Computed values

| compound | symmetry | functional | ε_1 at 633 nm | ε_2 at 633 nm |
|---|---|---|---|---|
| SrLaPt2 | P21/m | r2SCAN | 8.1 | 15 |
| La3RuBi | P63/mmc | r2SCAN+rVV10 | 6.1 | 22 |
| Y3HfAs4 | Cmmm | r2SCAN | 9.9 | 8.1 |
| Sc3Cu3GeSi2 | P-62m | r2SCAN | 6.6 | 20 |
| ScRe2O6 | P21/c | r2SCAN | -1.4 | 6.9 |
| Y4IrAl | F-43m | r2SCAN | 4.9 | 15 |
| Ca5Pd6Si6 | Im-3m | r2SCAN | 6.6 | 8.7 |
| AgAl5 | P-3m1 | r2SCAN | -45 | 36 |
| SrTiGe3 | P63/mmc | r2SCAN | 5.6 | 16 |
| LaY3Co | Pm-3m | r2SCAN | -0.61 | 20 |
| Y3AlN2 | P63/mmc | r2SCAN | -3.1 | 10 |
| SrPdAuGa2 | P4/nmm | r2SCAN | -14 | 15 |
| RuRhP | Pnma | r2SCAN | 6.1 | 16 |
| Hf4SiC2 | Cmcm | r2SCAN | 4.9 | 13 |
| Ti2AlGe3 | Amm2 | r2SCAN | 10 | 22 |
| Cu12Zn3Si | P4/mmm | r2SCAN | -14 | 5.9 |
| BaSrZn2Si2 | P-3m1 | r2SCAN | 4.5 | 15 |
| Y3Rh2Sn4 | C2/m | r2SCAN | 2.6 | 19 |
| Ca2MgPt4Sn3 | P-4m2 | r2SCAN | -8.4 | 8.7 |
| La10Sn3P3 | P-62m | r2SCAN | 2.6 | 15 |
| LaMgNi2Zn2 | P-3m1 | r2SCAN | -10 | 18 |
| CaMg4Rh2 | P42/mnm | r2SCAN | -9.9 | 17 |
| Rh3Pt | C2/m | r2SCAN | -37 | 30 |
| TaNi2Cu | I4/mmm | r2SCAN | 15 | 32 |
| LiMnNiGe | F-43m | r2SCAN | 8.8 | 11 |
| V4FeRh | P4/mmm | r2SCAN | 2.6 | 32 |
| MgAg4Ga2 | Fddd | r2SCAN | -20 | 27 |
| CaLa2Cu2Al7 | R-3m | r2SCAN | -5.7 | 30 |
| Ca2Cu2In | Cmmm | r2SCAN | -10 | 9.1 |
| V4MnRu5 | P4/mmm | r2SCAN | 13 | 40 |
| Rh2NbGa | I4/mmm | r2SCAN | 15 | 24 |
| HoAsSe | Pnma | r2SCAN | 2.4 | 16 |